Compound, Symmetry, System, Theory, Remark, Result
triclinic Co10CrTi, "P1, No. 1", -, PBEsol, doubtful, volume 10.6 Å³/atom
TiVS4, I41md, -, LDA, doubtful: it includes the strain energy of another functional's geometry, energy of mixing from TiS2 and VS2 in the P42/mnm structure 14.89 meV/atom
tetragonal ordered Hf0.25Ti0.5Zr0.25O2, "I-4, No. 82", -, MACE-MPA-0 (machine-learned potential), doubtful: the cell and its end members may not have kept one structure, energy of mixing from Hf3ZrO8 and Ti3ZrO8 in the I-42m structure -61.63 meV/atom
rhombohedral HfSrP2, "R3m, No. 160", "germanium replacing phosphorus (GeP) (6-fold site), 1 in 14", PET-OMat-S (machine-learned potential), -, substitution energy 1.96 eV
tetragonal CoIr2, "I4/mmm, No. 139", "(110) face, 9.4 Å film", HSE06, -, calculated band gap 0.00 eV
Ta3Hf2, -, "thin (001)-oriented layer, about 9 Å thick ({433} on the underlying cubic axes), with Ti for the outermost Hf", r2SCAN, -, work function 3.61 eV
Hf2STe3, C2/m, "sheet, 1 layer", r2SCAN+D3(BJ), doubtful: the gap is so narrow that the bands may be crossed or inverted, calculated band gap 0.07 eV
tetragonal Al5NiRu4, "P4/mmm, No. 123", "iron replacing nickel (FeNi), 1 in 4", PBEsol, -, density of states within about 0.4 eV of the Fermi level 0.674 states/eV per atom; spin polarisation near the Fermi level -3.14 %; largest spin moment on one atom 1.004 μB